Computed values

When a single C atom on free-standing monolayer 1H-WS2 with two S vacancies, one per face, as close together as possible (at its landing site) is calculated with r²SCAN+rVV10, the theoretical gap between the filled and empty levels at Γ (in a periodic sheet of 79 atoms) is 1.39 eV.
When one S atom on free-standing monolayer h-BN, Stone–Wales defected (final site on arrival from beneath the relaxed defect, whose faces are inequivalent and one called upper) is calculated with HSE06-D3(BJ) on r²SCAN+rVV10 geometries (remark: bonds of the sheet break open; the atom heals the defect), the theoretical gap between the filled and empty levels at Γ (in a periodic sheet of 72 atoms) is 4.27 eV.